DFT results

crystal & system & theory & result \\
\hline
gaseous NbCl4(SMe) & name: tetrachloro(methanethiolato)niobium & ωB97M-V//ωB97X-D3(BJ) & S 3p contribution to the orbital from which the electron is removed in vertical ionisation 74 %; Cl 3p contribution to the orbital from which the electron is removed in vertical ionisation 12 %; Nb 4d contribution to the orbital from which the electron is removed in vertical ionisation 7 %; H 1s contribution to the orbital from which the electron is removed in vertical ionisation 4 %; root-mean-square orbital radius r$_{rms}$ of the electron removed by vertical ionization 1.8 angstrom \\
gaseous SiF3(SMe) & name: trifluoro(methanethiolato)silane & ωB97M-V//ωB97X-D3(BJ) & S 3p contribution to the orbital from which the electron is removed in vertical ionisation 86 %; H 1s contribution to the orbital from which the electron is removed in vertical ionisation 5 %; root-mean-square orbital radius r$_{rms}$ of the electron removed by vertical ionization 1.4 angstrom \\
gaseous LaCl2(SMe) & name: dichloro(methanethiolato)lanthanum & ωB97M-V//ωB97X-D3(BJ) & S 3p contribution to the orbital from which the electron is removed in vertical ionisation 82 %; La 5d contribution to the orbital from which the electron is removed in vertical ionisation 9 %; H 1s contribution to the orbital from which the electron is removed in vertical ionisation 5 %; root-mean-square orbital radius r$_{rms}$ of the electron removed by vertical ionization 1.5 angstrom \\
gaseous WO2S & name: dioxosulfidotungsten & ωB97M-V//ωB97X-D3(BJ) & S 3p contribution to the orbital from which the electron is removed in vertical ionisation 81 %; O 2p contribution to the orbital from which the electron is removed in vertical ionisation 14 %; root-mean-square orbital radius r$_{rms}$ of the electron removed by vertical ionization 1.6 angstrom \\
gaseous Ga(SMe)3 & name: tris(methanethiolato)gallium & ωB97M-V//ωB97X-D3(BJ) & S 3p contribution to the orbital from which the electron is removed in vertical ionisation 92 %; H 1s contribution to the orbital from which the electron is removed in vertical ionisation 5 %; root-mean-square orbital radius r$_{rms}$ of the electron removed by vertical ionization 2.0 angstrom \\
gaseous PMe2(SMe) & name: (methanethiolato)dimethylphosphine & ωB97M-V//ωB97X-D3(BJ) & S 3p contribution to the orbital from which the electron is removed in vertical ionisation 46 %; P 3p contribution to the orbital from which the electron is removed in vertical ionisation 31 %; P 3s contribution to the orbital from which the electron is removed in vertical ionisation 7 %; H 1s contribution to the orbital from which the electron is removed in vertical ionisation 7 %; C 2p contribution to the orbital from which the electron is removed in vertical ionisation 6 %; root-mean-square orbital radius r$_{rms}$ of the electron removed by vertical ionization 1.9 angstrom \\
gaseous PbS & name: lead monosulfide & ωB97M-V//ωB97X-D3(BJ) & S 3p contribution to the orbital from which the electron is removed in vertical ionisation 79 %; Pb 6p contribution to the orbital from which the electron is removed in vertical ionisation 19 %; root-mean-square orbital radius r$_{rms}$ of the electron removed by vertical ionization 1.5 angstrom \\
gaseous SCl2 & name: sulfur dichloride & ωB97M-V//ωB97X-D3(BJ) & S 3p contribution to the orbital from which the electron is removed in vertical ionisation 63 %; Cl 3p contribution to the orbital from which the electron is removed in vertical ionisation 36 %; root-mean-square orbital radius r$_{rms}$ of the electron removed by vertical ionization 1.7 angstrom \\
gaseous SeH(SMe) & name: hydrido(methanethiolato)selenium & ωB97M-V//ωB97X-D3(BJ) & S 3p contribution to the orbital from which the electron is removed in vertical ionisation 71 %; Se 4p contribution to the orbital from which the electron is removed in vertical ionisation 17 %; H 1s contribution to the orbital from which the electron is removed in vertical ionisation 8 %; root-mean-square orbital radius r$_{rms}$ of the electron removed by vertical ionization 1.7 angstrom \\
gaseous GaCl2(SMe) & name: dichloro(methanethiolato)gallium & ωB97M-V//ωB97X-D3(BJ) & S 3p contribution to the orbital from which the electron is removed in vertical ionisation 85 %; H 1s contribution to the orbital from which the electron is removed in vertical ionisation 5 %; root-mean-square orbital radius r$_{rms}$ of the electron removed by vertical ionization 1.5 angstrom \\
gaseous Zn(SMe)2 & name: bis(methanethiolato)zinc & ωB97M-V//ωB97X-D3(BJ) & S 3p contribution to the orbital from which the electron is removed in vertical ionisation 91 %; H 1s contribution to the orbital from which the electron is removed in vertical ionisation 5 %; root-mean-square orbital radius r$_{rms}$ of the electron removed by vertical ionization 1.5 angstrom \\
gaseous InH2(SMe) & name: dihydrido(methanethiolato)indium & ωB97M-V//ωB97X-D3(BJ) & S 3p contribution to the orbital from which the electron is removed in vertical ionisation 85 %; In 5p contribution to the orbital from which the electron is removed in vertical ionisation 7 %; H 1s contribution to the orbital from which the electron is removed in vertical ionisation 5 %; root-mean-square orbital radius r$_{rms}$ of the electron removed by vertical ionization 1.5 angstrom \\